Calculated properties

r2SCAN run on KGd2CuS4 (No. 63) finished: D_calc = 4.86 g/cm3, formation energy ΔEcp relative to the most competing phases = -28 meV/atom, cohesive energy = 4.97 eV/atom
r2SCAN run on Ni2Zn3Si (No. 227) finished: D_calc = 7.64 g/cm3, formation energy ΔEcp relative to the most competing phases = -22 meV/atom, cohesive energy = 3.39 eV/atom, density of states at the Fermi level = 0.28 per eV per atom
r2SCAN run on ZnAlAsSe (No. 160) finished: D_calc = 4.49 g/cm3, formation energy ΔEcp relative to the most competing phases = 1 meV/atom, cohesive energy = 3.35 eV/atom
r2SCAN run on Ba4H6O (No. 186) finished: D_calc = 4.09 g/cm3, formation energy ΔEcp relative to the most competing phases = 20 meV/atom, cohesive energy = 3.27 eV/atom
r2SCAN run on CaZn2P2 (No. 164) finished: D_calc = 4.07 g/cm3, formation energy ΔEcp relative to the most competing phases = -104 meV/atom, cohesive energy = 3.21 eV/atom
r2SCAN run on CuAl8 (No. 139) finished: D_calc = 3.36 g/cm3, formation energy ΔEcp relative to the most competing phases = 35 meV/atom, cohesive energy = 3.66 eV/atom, density of states at the Fermi level = 0.38 per eV per atom
r2SCAN run on Mg2Ti5C3 (R-3m) finished: D_calc = 3.73 g/cm3, formation energy ΔEcp relative to the most competing phases = 32 meV/atom, cohesive energy = 5.61 eV/atom, density of states at the Fermi level = 0.48 per eV per atom
r2SCAN+rVV10 run on Zr3SnC (No. 62), non-spin-polarized finished: D_calc = 7.14 g/cm3, cohesive energy = 6.53 eV/atom, density of states at the Fermi level = 0.437 per eV per atom
r2SCAN+rVV10 run on Mg2CdTeSe2 (No. 36) finished: D_calc = 4.29 g/cm3, formation energy ΔEcp relative to the most competing phases = 56 meV/atom, cohesive energy = 3.23 eV/atom
r2SCAN+rVV10 run on BaLaCuSe3 (Pnma) finished: D_calc = 5.79 g/cm3, formation energy ΔEcp relative to the most competing phases = -43 meV/atom, cohesive energy = 4.99 eV/atom
r2SCAN+rVV10 run on LiInSnSe4 (No. 82) finished: D_calc = 4.73 g/cm3, formation energy ΔEcp relative to the most competing phases = 29 meV/atom, cohesive energy = 3.38 eV/atom
r2SCAN run on ScPd2 (Fddd) finished: D_calc = 8.61 g/cm3, formation energy ΔEcp relative to the most competing phases = 53 meV/atom, cohesive energy = 4.93 eV/atom, density of states at the Fermi level = 0.43 per eV per atom
r2SCAN run on TiAl2Si (No. 119) finished: D_calc = 3.69 g/cm3, formation energy ΔEcp relative to the most competing phases = 17 meV/atom, cohesive energy = 4.55 eV/atom, density of states at the Fermi level = 0.22 per eV per atom
r2SCAN+rVV10 run on La3PtSn (No. 62) finished: D_calc = 7.71 g/cm3, formation energy ΔEcp relative to the most competing phases = 77 meV/atom, cohesive energy = 5.35 eV/atom, density of states at the Fermi level = 0.88 per eV per atom
optB86b-vdW run on nickel(II) telluride (No. 166) finished: D_calc = 7.37 g/cm3, formation energy ΔEcp relative to the most competing phases = 25 meV/atom, density of states at the Fermi level = 0.70 per eV per atom; vs experiment: NiTe (NiAs type, P63/mmc): density 8.5 g/cm³ (X-ray density, X-ray powder diffraction)
r2SCAN run on Mg2CdTeO6 (No. 146) finished: D_calc = 5.60 g/cm3, formation energy ΔEcp relative to the most competing phases = 24 meV/atom, cohesive energy = 4.36 eV/atom
r2SCAN+rVV10 run on Tm2InTe (No. 63) finished: D_calc = 8.97 g/cm3, formation energy ΔEcp relative to the most competing phases = -24 meV/atom, density of states at the Fermi level = 0.44 per eV per atom
r2SCAN run on HfCoGe2 (No. 55) finished: D_calc = 10.52 g/cm3, formation energy ΔEcp relative to the most competing phases = 37 meV/atom, cohesive energy = 5.15 eV/atom, density of states at the Fermi level = 0.45 per eV per atom
r2SCAN run on ErTa2N4 (No. 63) finished: D_calc = 12.05 g/cm3, formation energy ΔEcp relative to the most competing phases = -84 meV/atom, density of states at the Fermi level = 0.15 per eV per atom
r2SCAN run on Y3HfO6 (No. 11) finished: D_calc = 6.86 g/cm3, formation energy ΔEcp relative to the most competing phases = 194 meV/atom, cohesive energy = 7.16 eV/atom
r2SCAN+U run on Sr4Fe3O10 (No. 139) finished: D_calc = 5.45 g/cm3, formation energy ΔEcp relative to the most competing phases = -2 meV/atom, density of states at the Fermi level = 0.10 per eV per atom
r2SCAN+rVV10 run on Ho5CoSb2 (No. 62) finished: D_calc = 9.24 g/cm3, formation energy ΔEcp relative to the most competing phases = -23 meV/atom, density of states at the Fermi level = 0.55 per eV per atom
PBEsol run on Ti2CdC MAX phase finished: D_calc = 6.28 g/cm3, formation energy ΔEcp relative to the most competing phases = 18 meV/atom, density of states at the Fermi level = 0.56 per eV per atom
r2SCAN+rVV10 run on Ta2Fe3Ge (No. 194) finished: D_calc = 12.35 g/cm3, formation energy ΔEcp relative to the most competing phases = -47 meV/atom, cohesive energy = 6.18 eV/atom, density of states at the Fermi level = 0.91 per eV per atom
r2SCAN run on BaPdSi (No. 198) finished: D_calc = 6.00 g/cm3, formation energy ΔEcp relative to the most competing phases = -108 meV/atom, cohesive energy = 4.41 eV/atom, density of states at the Fermi level = 0.22 per eV per atom
r2SCAN run on Ti35Re (No. 187) finished: D_calc = 5.00 g/cm3, formation energy ΔEcp relative to the most competing phases = 60 meV/atom, cohesive energy = 4.74 eV/atom, density of states at the Fermi level = 1.04 per eV per atom
r2SCAN run on Sc3GeN2 (No. 194) finished: D_calc = 4.66 g/cm3, formation energy ΔEcp relative to the most competing phases = 47 meV/atom, cohesive energy = 5.95 eV/atom, density of states at the Fermi level = 0.18 per eV per atom
r2SCAN+rVV10 run on Na3Sr3Bi2P (No. 189) finished: D_calc = 4.73 g/cm3, formation energy ΔEcp relative to the most competing phases = 25 meV/atom, cohesive energy = 2.91 eV/atom
r2SCAN run on Lu4SnN3 (P63/mmc) finished: D_calc = 11.14 g/cm3, formation energy ΔEcp relative to the most competing phases = 20 meV/atom, cohesive energy = 6.07 eV/atom, density of states at the Fermi level = 0.14 per eV per atom
LDA run on Ti5VC6 (No. 12) finished: D_calc = 5.30 g/cm3, formation energy ΔEcp relative to the most competing phases = 4 meV/atom, density of states at the Fermi level = 0.25 per eV per atom
r2SCAN run on ErPd2Ge (No. 62) finished: D_calc = 10.53 g/cm3, formation energy ΔEcp relative to the most competing phases = -12 meV/atom, density of states at the Fermi level = 0.30 per eV per atom
r2SCAN run on TaMoB3 (Cmcm) finished: D_calc = 10.69 g/cm3, formation energy ΔEcp relative to the most competing phases = 16 meV/atom, cohesive energy = 7.07 eV/atom, density of states at the Fermi level = 0.28 per eV per atom